formula  symmetry  case  theory  remark  result
cobalt adatom on iron (100)  -  -  RPBE  -  ΔEex (exchange with a surface atom) 0.209 eV
hydroxylated m-HfO2(001) surface at a bridging OH coverage of 7.6 nm⁻²  -  band of the O-H stretch of OH bonded to two Hf (one mode per cell) at the reacting site before the step O-H* + O-HfCl3* → (O)2HfCl2* + HCl (earlier: HfCl4 binds at O-H and loses Cl as HCl; one surface proton had also moved), 1.1 nm² cell  PBEsol  -  average length of the bonds undergoing the stretching vibration 0.970 angstrom
interstitial O near the a-HfO2/a-In3GaZn2O8 interface  -  1.0 Å into the amorphous HfO2 from interface 1, bonded to 2 Hf + 1 O + 1 Zn at charge +2, bonded to 1 Hf + 1 In + 1 Zn at charge -2  HISS  one site in one model; the same calculation in HSE06 missed its lab check  effective correlation energy U_eff at charge state 0 1.00 eV; effective correlation energy U_eff at charge state -1 -0.91 eV
amorphous oxide with a metal composition of In:Ga:Zn = 2:1:2  -  O atom (bonded to 3 In and 1 Zn; 3.03 Å from the defect) at interstitial H (charge -1; as a hydroxyl; nearest metals Zn at 2.6 Å, Zn at 2.7 Å, In at 2.7 Å, Ga at 3.0 Å and Zn at 3.2 Å)  r2SCAN  not checked against measurements; a learned potential made the glass; it may ionize in a larger cell; metals trap two of the electrons, and in HSE06 such forms are almost never as stable as charge +1; includes a lasting rearrangement of the glass; without the cell's charged background, about 0.2 eV higher per unit of positive charge; with the core hole its sign may differ  initial-state O 1s core-level binding energy shift relative to the O average in the defect-free film -0.64 eV; O 1s BE shift (initial state only, same atom, defective minus pristine) -0.10 eV
hexagonal boron nitride  -  vacancy on the nitrogen sublattice (V_N), net spin 0 μB at charge +1 and 1 μB at charge 0  HISS  such values missed their lab check  Franck–Condon shift dFC in charge state +1, from the geometry of charge state 0 1.13 eV; Huang–Rhys factor for lattice relaxation after the charge-state change 0 → +1, evaluated in charge state +1 22; effective phonon frequency ħΩ for charge state +1 in the +1/0 configuration coordinate diagram 47 meV; Franck–Condon shift dFC in charge state 0, from the geometry of charge state +1 0.69 eV; Huang–Rhys factor for lattice relaxation after the charge-state change +1 → 0, evaluated in charge state 0 14; effective phonon frequency ħΩ for charge state 0 in the +1/0 configuration coordinate diagram 44 meV
gallium mononitride  -  pair made of a silicon dopant on a gallium site and a zinc dopant on a gallium site (Si_Ga–Zn_Ga), charge 0, atom: N with 1 Si at 1.74 Å, 2 Ga at 1.96 to 1.97 Å and 1 Zn at 2.10 Å, 1.7 Å from the defect  r²SCAN ΔSCF  such values missed their lab check  N 1s BE shift vs. pristine crystal 0.05 eV; N 1s initial-state CLS vs. defect-free bulk -0.10 eV; final-state contribution to the N 1s core-level shift relative to the perfect crystal 0.15 eV
alpha-trisilicon tetranitride  -  cerium dopant on a silicon site (Ce_Si), on the 6c site with 4 N neighbours at a mean 1.74 Å  G0W0 from r²SCAN + r²SCAN relaxation energies  less sure for a partly filled d or f shell; the host's gap may be too narrow; not converged with the cell's size; not checked against measurements  ε(0/+) − Ev 1.20 eV
luzonite Ga₀.₇₅Al₀.₂₅As  -  substitutional bismuth on the aluminum site, ordered phase of the alloy  r²SCAN with HSE06 band edges  -  ZPL energy for hole capture by the 0 charge state 0.90 eV; relaxation energy E_rel (hole capture, initial charge 0) 0.09 eV; emission bandwidth at room temperature for hole capture by a center of charge 0 0.16 eV
Ti(C6H6)2 adsorbate on the Si/Ti-terminated Ti5Si3(0001) facet  -  -  rev-vdW-DF2  this method missed its lab check  energy of adsorption (negative = exothermic) -2.57 eV; E_f [reference phases: Ti(s), CH4(g), H2(g)] 10.03 eV
amorphous oxide with a metal composition of In:Ga:Zn = 4:2:3  -  O atom (bonded to 3 In and 1 Zn; 2.92 Å from the defect) at an O vacancy (charge +2; the missing O was bonded to 4 In; nearest metals In at 2.3 Å, In at 2.5 Å, In at 2.6 Å, Zn at 3.2 Å and In at 3.4 Å)  r2SCAN  not checked against measurements; a learned potential made the glass; without the cell's charged background, about 0.2 eV higher per unit of positive charge; with the core hole its sign may differ  initial-state O 1s core-level binding energy shift relative to the O average in the defect-free film -0.02 eV; O 1s BE shift (initial state only, same atom, defective minus pristine) 0.18 eV
Al-terminated Ni2Al3(10-11) with an adlayer of CH2CHCH2  -  1.21 nm² cell  optB88-vdW//rev-vdW-DF2  not checked against measurements  adlayer formation energy per adsorbate at 6.6/nm², with gaseous CH4 and H2 as reference states 2.76 eV; adlayer formation energy per adsorbate at 7.4/nm², with gaseous CH4 and H2 as reference states 2.92 eV
Ni(CH2CHCH2)2* → Ni(CH2CHCH2)* + CH2CHCH2* on the (111) face of NiSi, Ni/Si-terminated, with 1.7 CH2CHCH2 nm⁻² preadsorbed  -  1.16 nm² cell  rev-vdW-DF2  the layer rearranges into a higher form than its reference, and a lower one may exist  breaking Ni-C bond distance at the TS 2.78 angstrom; rigid-slab imaginary frequency at the first-order saddle point, given as a positive number 152 cm-1; net Bader charge of the adsorbate at the transition state -1.77 e; ZPE difference between transition state and initial state -0.03 eV
anatase TiO2 (I41/amd) with a 6.25% Zr fraction on the Ti sublattice (1.8×10²¹ cm⁻³)  -  periodic array of neutral dopants, at the undoped r2SCAN lattice, no spin-orbit coupling  HSE06 on r²SCAN geometries  not checked against measurements  ΔEV on doping (host-core aligned) -0.031 eV; unfolded spectral weight of the valence band maximum 98 %; VBM weight on Zr 0.2 %; ΔEC on doping (host-core aligned) 0.027 eV; conduction-band-edge spectral weight after doping 94 %; Zr share of the CB edge 1.0 %
clean (0001) surface of ruthenium  -  C atom (in C2H6N; bonded to 3 H and N; one of 2 alike) of the adsorbed product of the step Hf(NMe2)4 → Hf(NMe2)3* + NMe2*, coverage 0.99 per nm²  PBEsol ΔSCF on r²SCAN+rVV10 geometries  not checked against measurements; the product may have lower forms  core-level C 1s binding-energy shift (relative to C bonded to 3 H and N in gaseous Hf(NMe2)4, a mean over 8 such atoms, after adding the adsorbate-free surface's work function) -0.52 eV
α-cristobalite SiO2(101) surface with 4.9 single silanol groups per nm²  -  band of the bend of OH bonded to Si (mixed with the Si-O stretch of OH bonded to Si; motion of the slab's own bonds; 2 modes per cell) at the reacting site before the step O-H* + SiMe2(NMe2)2 → O-SiMe2(NMe2)* + HNMe2, 1.6 nm² cell  r²SCAN+rVV10  such values missed their lab check in r2SCAN+rVV10  intensity-weighted band centre (harmonic) 982 cm-1
Al-substituted m-phase HfO2 (P21/c) with an Al cation fraction of 12.5% and a compensating O-vacancy fraction of 3.12%  -  clamped to the polar phase's (111) plane at 0% biaxial strain, in its own lowest orientation, one quasi-random Hf28Al4O62 cell  PBEsol  not checked against measurements; a more distorted form of the stress-free polar phase is lower  energy referenced to the polar Pca21 film -21.3 meV per formula unit
V_As defect in the vicinity of the interface between Al2O3 and the Ga-terminated (001) surface of GaAs  -  1.7 Å into the GaAs from interface 1, the upper cation-terminated (001) face of GaAs against Al2O3, at a site bonded to 4 Ga, Fermi level at the VBM of GaAs, against grey As  r2SCAN  one site in one model; the defect moves or rebonds away from this site; includes a wider rearrangement of the stack; a lower state of another sort isn't counted; not converged with the cell's size; not checked against measurements  E^f (q = +1) 2.45 eV
bare Cu(100)  -  surface Cu atom (bonded to 9 Cu, and to W of the adsorbate; 0.3 Å below the adsorbate-free surface's top heavy atom) beside the adsorbed product of the step WCl5 → WCl4* + Cl*, coverage 0.99 per nm²  r²SCAN on r²SCAN+rVV10 geometries  may be in another magnetic state; the product may have lower forms  ground-state QTAIM charge of Cu -0.24 e; Bader charge of Cu with the core hole (hole charge included) 0.22 e
zinc blende carborundum  -  iron dopant on a silicon site (Fe_Si), 3C polytype, charge +1, spin 1/2, about D2d symmetry, nucleus: Si with 4 C at 1.88 to 1.91 Å, 3.1 Å from the atom with the most spin, mean of 8 alike  r²SCAN on HSE06 geometries  the ground state is unsure; may be spin-contaminated; the isotropic part lacks core polarization  isotropic HFCC of ²⁹Si -6.19 MHz; b(²⁹Si) (A∥ = a + 2b) -0.75 MHz
amorphous In-Ga-Zn oxide (In:Ga:Zn = 3:2:1)  -  O atom (bonded to 2 In and 1 Ga at 1.81 to 2.17 Å), defect-free, quenched sample 7  r2SCAN  such values missed their lab check; a learned potential made the glass  ¹⁷O quadrupole coupling C_Q (eQV_zz/h) 5.63 MHz; EFG asymmetry parameter η 0.10
β-gallium sesquioxide  C2/m  gold dopant on a gallium site (Au_Ga), on the Ga site with 6 O neighbours at a mean 2.00 Å, net spin 0 μB at charge +2 and 1 μB at charge +1  DD-r²SCAN  the host also self-traps holes; such values missed their lab check  photon energy of vertical emission on hole capture at charge +1, if radiative 0.53 eV; Franck-Condon photoionization energy for hole release from charge +2 3.29 eV
isolated (0001)-oriented La2O3 film with 8 cation layers, taken from the hexagonal P-3m1 structure  -  indexed on a 3.9 × 3.9 × 6.1 Å cell, bare  r²SCAN+rVV10  not checked against measurements  distance between cation planes 1 and 2, counting inward from the surface (average of top and bottom faces) 2.988 angstrom; distance between cation planes 2 and 3, counting inward from the surface (average of top and bottom faces) 3.098 angstrom; distance between cation planes 3 and 4, counting inward from the surface (average of top and bottom faces) 2.985 angstrom; distance between cation planes 4 and 5, counting inward from the surface (average of top and bottom faces) 3.097 angstrom
cubic gallium monophosphide  F-43m  Ga primary knock-on atom (PKA), bonded to 4 P, 144-atom cell at 0 K, kicked along [-1 -0.72 0.65], 11° from pointing at a bonded neighbour, on a line that passes 0.5 Å from the P atom 2.3 Å ahead, one trajectory after a recoil of 17.2 eV  r²SCAN molecular dynamics  -  recoil atom kinetic energy after 6.24 fs 15.63 eV; recoil atom kinetic energy after 7.96 fs 14.40 eV; recoil atom kinetic energy after 11.64 fs 10.47 eV; recoil atom kinetic energy after 18.08 fs 4.22 eV; recoil atom kinetic energy after 25.59 fs 2.25 eV; recoil atom kinetic energy after 39.18 fs 1.57 eV
ζ-diniobium pentoxide  -  lanthanum dopant on a niobium site (La_Nb)  r²SCAN with HSE06 band edges  a further charge may be stable  maximum stable charge state, q_max 2 e; lowest stable charge state -2 e
Ge(110) with a monolayer of H (one on each outermost Ge atom)  -  etch step (*Ge)(*GeH)2Ge(OH) + H2O(g) + H2O(g) → (*Ge)(*GeH)Ge(OH)2 + *GeH2 + H2O(g) (H2O breaking the Ge-Ge chain bond, with a second H2O as the proton's relay), 1.36 nm² cell  rev-vdW-DF2//r²SCAN+rVV10  r2SCAN+rVV10 missed its lab check on barriers; a lower path may exist  Ea (from the adsorbed state) 2.25 eV; energy of the transition state with respect to the infinitely separated reactants 1.43 eV; backward activation energy Ea,b (adsorbed products as reference) 0.78 eV
gas-phase dissociative electron attachment e⁻ + FeCp(SiH3)(CO)2 → Fe(SiH3)(CO)2⁻ (rearranged) + Cp  -  -  B2GP-PLYP-D3(BJ)//ωB97X-D3(BJ)  not checked against measurements; the double hybrid and the other functionals disagree  thermochemical threshold at 0 K 4.09 eV
hexagonal rhenium  P63/mmc  F_i diffusion, in the fastest direction, along [001], under 1 bar each of HF and H2, as if the solution stayed dilute and no compound formed  r²SCAN+rVV10 + harmonic transition-state theory on rescaled r²SCAN geometries and vibrations  not checked against measurements; reaching this path from the most stable site may cost more  common logarithm of the permeability coefficient in atoms per metre per second at 100 °C -56.3; common logarithm of the permeability coefficient in atoms per metre per second at 400 °C -23.5; common logarithm of the permeability coefficient in atoms per metre per second at 800 °C -8.3
aqueous cleavage of the Si-O bond of SiH-O at a corner of the cage Si4O6, whose other corners bear H (a cluster model of hydrogen silsesquioxane) by water (helped by H3PO4)  -  3 further explicit waters, etchant at 1 mol/L, associative path  ωB97M-V/C-PCM//B3LYP-D4  this method missed its lab check  relative free energy at 25 °C of the adduct formed as the second intermediate, with the sum of the isolated reactants set to zero 43.5 kJ mol⁻¹
hydrogen interstitial (H_i) in the vicinity of the monolayer WSe2/a-HfO2 interface  -  0.3 Å into the monolayer WSe2 from interface 2, bonded to 1 O at charge +1, bonded to 1 Se at charge -1  HSE06+D3(BJ)  one site in one model; a metastable level; this method missed its lab check  Fermi level at the 0/-1 charge-state crossover, relative to the monolayer WSe2 VBM 1.23 eV; (0/-1) defect level below EC of 1L WSe2 0.51 eV; 0/-1 trap level above the valence band edge of amorphous HfO2 3.52 eV; CTL (0/-1) depth below the a-HfO2 CBM 2.04 eV
decomposition of Zn(Me-amd)(C2H5)* to Zn(Me-amd)* + C2H5* on cobalt (0001)  -  Me-amd: N,N'-dimethylacetamidinate  harmonic transition-state theory on rev-vdW-DF2  this method missed its lab check on barriers; an earlier saddle may be higher; a reactant or product has no intact minimum  common logarithm of the rate constant of the back reaction in s⁻¹ per site, at 300 °C and unit coverages 3.8
short-circuited W(110)/Pca2_1-HfO2(001)/W(110) heterostructure  -  8 cation planes thick, bcc W strained to fit the film, abrupt single-domain model, polarization counted from cubic fluorite, with 1 O removed for each outermost cation at its top interface, polarized away from the top interface  r²SCAN+rVV10  not checked against measurements  Ez in the film (+z along the out-of-plane polarization) 3.7 MV/cm
interstitial F at the coincidence interface of tetragonal MoSi2(110) with O-terminated α-quartz SiO2(0001)  -  one solute atom per 1.59 nm², matched at 9:7 surface cells, rotated by 19°, SiO2 strained by 4.4% and 4%  RPBE  the same calculation in r2SCAN missed its lab check; an idealized interface, with no sites tried inside the SiO2; the partner has distorted; on the faces it's nearly two separate defects; the conductor would break within itself first; the fracture surfaces are metastable; the bare oxygen-rich face may have a lower form  Rice-Wang ΔW_sep per solute, solute retained on the cleaved MoSi2 surface (< 0 embrittling) -0.34 eV